Computed values

An In atom (with a share of the trapped electrons; neighbours O at 2.11, 2.12, 2.23 and 2.63 Å; nearest metal In at 2.86 Å; 2.5 Å from the defect) at an O vacancy holding one H (charge -1; as H on metal; the missing O was bonded to 2 In and 1 Zn; nearest metals In at 2.0 Å, Zn at 2.3 Å, In at 2.5 Å, Ga at 2.8 Å and Ga at 3.4 Å) in amorphous In-Ga-Zn oxide (In:Ga:Zn = 3:2:1) was studied in HSE06 on r2SCAN geometries (remark: such values missed their lab check, which had only other elements; a learned potential made the glass; it may ionize in a larger cell; metals trap two of the electrons, and in HSE06 such forms are almost never as stable as charge +1), where its quadrupole coupling constant C_Q of ¹¹⁵In equals -352 MHz and its asymmetry ηQ of the quadrupole coupling tensor equals 0.58.

SiH2(NHtBu)2 adsorbed on bare C54-TiSi2(001) (coverage 0.64 per nm², intact) was studied in r2SCAN+rVV10 (remark: the thin slab distorts; the surface is metastable, as it has a lower form; at best metastable, as a reacted form is lower in r2SCAN+rVV10), where its largest change in d(C–N) from the free to the adsorbed molecule equals 0.033 Å.

Within r2SCAN on rescaled PBEsol geometries, a free-standing 0.93 nm diameter [110] nanowire of CoAl (Pm-3m) (24 atoms per repeat, as Al12Co12) is found to have a largest local magnetic moment on any atom of 1.62 Bohr magnetons, a lowest signed atom-resolved magnetic moment (positive along the largest moment) of -0.04 Bohr magnetons and a sum of local magnetic moments per 24-atom cell of 9.59 Bohr magnetons.

Within HSE06 ΔSCF, the mean line of the regular Hf atoms inside the amorphous HfO2 in a stack of a-HfO2/a-SiO2 stack (model 2) (remark: one small model of the interface) is found to have a Hf 4f binding energy relative to gas-phase HfF4 (solid referenced to the valence band maximum of amorphous HfO2, gas to the vacuum level) of -11.56 eV.

Within r2SCAN+rVV10, the reaction MoO2Cl2 → MoO2Cl2* (between the inhibitors) at a full inhibitor layer of pivalic acid (bound by tBuCOOH → C5H9O2* + ½ H2; 3.9 per nm²), less one molecule per cell, on clean (100)-oriented TiN surface (1.78 nm² cell) (remark: not checked against measurements; the adsorbed precursor is ionized, so this holds only at about one per cell; the top may be a constrained point on the way into the layer) is found to have a reaction barrier from the adsorbed state of 0.21 eV.

Within r2SCAN, interstitial O in amorphous In-Ga-Zn oxide (In:Ga:Zn = 2:1:1) (charge -2, as an oxide ion, with O bonded to In at 2.14 Å, In at 2.19 Å, In at 2.46 Å) (remark: a learned potential made the glass) is found to have an ω_max of the defect (harmonic, host fixed) of 462 cm^-1 and a Bader effective charge of that O of -1.31 e.

An N atom (in C6H19AlN3; bonded to 2 C and Al; accepting an H bond from O) of reacted Al(NMe2)3 (turned into C6H19AlN3 (with H from the slab, on Al and O)) on amorphous Al2O3 surface at a coverage of 7.2 OH per nm² (coverage 0.90 per nm²) was studied in PBEsol ΔSCF on r2SCAN+rVV10 geometries (remark: its lab check passed, but had no case like this; one small patch, and a learned potential made the glass; the surface is metastable, as it has a lower form; other products may be lower), where its N 1s core-level binding energy (CLBE, from the surface's pre-adsorption vacuum level, aligned to one measured peak) equals 403.48 eV.

An O atom (in C2H3O2; bonded to C, and to Hf of the surface; one of 2 alike) of reacted acetic acid (split into C2H3O2 (on Hf) and H (on O)) on hydroxylated monoclinic HfO2(-111) surface (2.3 terminal OH/nm², 2.3 bridging OH/nm²) (coverage 0.76 per nm²) was studied in PBEsol ΔSCF on r2SCAN+rVV10 geometries (remark: not checked against measurements; other products may be lower), where its O 1s core-electron binding energy shift (ΔCEBE) relative to O bound to C in an isolated AcOH molecule equals -1.02 eV.

The reaction O-H* + Hf(NEtMe)4 → O-Hf(NEtMe)3* + HNEtMe (Hf(NEtMe)4 = tetrakis(ethylmethylamido)hafnium) at a full inhibitor layer of bis(dimethylamino)dimethylsilane (bound by SiMe2(NMe2)2 + H* → SiC4H12N* + C2H7N; 2.1 per nm²), less one molecule per cell, on a-SiO2 with a surface OH coverage of 4.1 per nm² (1.45 nm² cell) was studied in r2SCAN+rVV10 (remark: not checked against measurements; one patch of a glass that a learned potential made; the reference layer relaxed to a lower form; the slab has a lower form), where its transition-state energy referenced to the reactants at infinite separation equals -0.64 eV, its reaction barrier from the adsorbed state equals 0.25 eV, its reaction energy with the products still adsorbed, referenced to the separated reactants equals -1.95 eV and its E(separated products) − E(separated reactants) equals -1.36 eV.

Within LDA, scandium-doped AlN, rocksalt phase, doping level 33.3% of cation sites (stress-free, one quasi-random Al32Sc16N48 cell) is found to have a lattice constant a of 4.176 Å.

Within r2SCAN-D4//PBE0-D3(BJ), the gas-phase reaction W(NtBu)2Et2 → W(NtBu)2Et + Et is found to have a bond dissociation energy at 298 K (as an enthalpy) of 295.6 kJ/mol.

splitting of chemisorbed SiClI2 into adsorbed SiI2 and a chlorine adatom on Si-terminated NbSi2(10-12) was studied in optB88-vdW//rev-vdW-DF2 (remark: not checked against measurements; the surface itself rearranges), where its ΔrE for separately adsorbed species equals -0.30 eV.

Within HSE06 on r2SCAN+rVV10 geometries, polar orthorhombic (Pca21) Hf0.5Zr0.5O2 with Al on 6.25% of the cation sites and compensating vacancies on 1.56% of the O sites (clamped to the polar phase's (111) plane at +1% biaxial strain, in its own lowest orientation, one quasi-random Hf15Zr15Al2O63 cell) (remark: not checked against measurements) is found to have a HOMO offset relative to the polar Pca2_1 film, with levels aligned at the anions of 0.00 eV and a conduction-band offset relative to the polar Pca21 film (anion-aligned) of 0.00 eV.

adsorbed CH3CH(CH3)NCCH2 on Al/Ni-terminated NiAl(110) was studied in rev-vdW-DF2, where its adsorption-induced change in zero-point energy equals 0.04 eV, its net QTAIM charge on the adsorbate equals -1.31 e, its adsorption-induced work function change at a coverage of one adsorbate per 0.94 nm² equals -0.72 eV and its wavenumber of the stiffest harmonic adsorbate mode equals 3104 cm^-1.

Within HSE06 + Boltzmann transport with a constant mean free path, orthorhombic copper(II) selenide (r2SCAN structure, axes a < b < c) (remark: the same calculation in r2SCAN missed its lab check; a component's sign depends on the scattering that is assumed; so anisotropic that a polycrystal's value can lie far from the mean) is found to have an ordinary low-field Hall coefficient RH for B ∥ a at 295 K (negative for electrons) of 1.59 ×10⁻¹⁰ m³/C, a weak-field ordinary Hall coefficient at 295 K with the magnetic field along the b axis of 8.03 ×10⁻¹⁰ m³/C, a 295 K low-field ordinary Hall coefficient (B along c, electrons negative, holes positive) of 7.69 ×10⁻¹⁰ m³/C and a direction-averaged ordinary low-field Hall coefficient RH at 295 K (negative for electrons) of 5.77 ×10⁻¹⁰ m³/C.

Within HISS, tungsten at the hafnium position in HZO (Pc) (net spin 1 μB at charge -5 and 0 μB at charge -6) (remark: one charge is never the lowest (negative U); the same atoms are lower as another defect; a lower electronic state was found; an unsure charge correction; the host also self-traps holes; such values missed their lab check) is found to have a photon energy of vertical emission on hole capture at charge -6, if radiative of 5.23 eV.

an intermediate formed when H2 oxidatively adds to Co(CO)3 in the gas phase to afford CoH2(CO)3 (doublet, with both the old and the new bonds) was studied in ωB97M-V//ωB97X-D3(BJ) (remark: not checked against measurements), where its ΔH(298 K) relative to separated reactants equals -32.2 kJ/mol.

Within optB88-vdW//rev-vdW-DF2, MoO2F* → MoOF* + O* on Mo(111) (remark: this method puts whole depositions too far uphill) is found to have a ΔrE for separately adsorbed species of 0.44 eV.

Within HSE06 on r2SCAN geometries, an O atom (bonded to 1 In and 2 Ga; 1.97 Å from the defect) at interstitial H (charge -1; as a hydroxyl; nearest metals Ga at 2.3 Å, Ga at 2.4 Å, Ga at 3.0 Å, Ga at 3.0 Å and Ga at 3.1 Å) in low-density a-InGaZnO4 (ρ = 5.53 g/cm³) (remark: such values missed their lab check; a learned potential made the glass; metals trap two of the electrons, and in HSE06 such forms are almost never as stable as charge +1; includes a lasting rearrangement of the glass) is found to have a C_Q(¹⁷O) of 4.56 MHz.

interstitial C near the interface of SiO2 with the ±c faces of 4H-SiC (3.3 Å into the amorphous SiO2 from interface 1, the Si face, (0001), of 4H-SiC against SiO2, bonded to 1 O + 1 Si at charge +2, bonded to 1 O + 2 Si at charge -2) was studied in TASK (remark: one site in one model; shallow levels aren't counted; includes a wider rearrangement of the stack), where its stable charge state at the VBM of 4H-SiC equals 1 e and its thermodynamically stable charge state with the Fermi level at the 4H-SiC CBM equals -1 e.

polar orthorhombic (Pca21) HfO2 with Sn on 3.12% of the cation sites and uncompensated vacancies on 3.12% of the O sites (stress-free, one quasi-random Hf31SnO62 cell, single domain, axis 1 the long one and 3 along the polarization as counted from fluorite) was studied in r2SCAN (remark: not checked against measurements), where its elastic stiffness constant C44 equals 91 GPa, its elastic stiffness constant C55 equals 86 GPa and its elastic stiffness constant C66 equals 118 GPa.

the reaction Mo(NH)I3* → MoI3* + NH* on Mo/N-terminated β-Mo2N(001) was studied in optB88-vdW//rev-vdW-DF2 (remark: the same calculation in rev-vdW-DF2 missed its lab check; the program warned about an electronic state; only an estimate, as no saddle converged), where its forward barrier Ea,fwd, referenced to the adsorbed reactant equals 0.97 eV.

Within DD-PBE0, H interstitial in amorphous In-Ga-O (In:Ga = 1:1) (180-atom sample no. 1) (remark: a learned potential made the glass; not checked against measurements) is found to have a (+1/-1) transition level below the conduction band minimum (most stable site for each charge state, hydride only for charge -1) of -0.63 eV and an energy separation EC − ET for the +1/-1 transition between the lowest-energy sites of the two charge states of -0.39 eV.

Ruthenium in an interstitial position in anatase titanium dioxide (I41/amd) (with the pure elements as reservoirs) was studied in r2SCAN with HSE06 band edges (remark: a lower state may be missing; an unsure finite-size correction; the guest may have taken a host atom's site; not checked against measurements), where its formation energy with the Fermi level at midgap equals -0.81 eV and its most stable charge state with the Fermi level at midgap equals 4 e.